## In2Al2AsPSb2 [Pmm2, no. 25], -3% axial strain in the [100] direction
PBE0 results
remark: doubtful: the run may have ended in a false, metastable or unconverged electronic or spin state
computed Eg^dir: 0.361 eV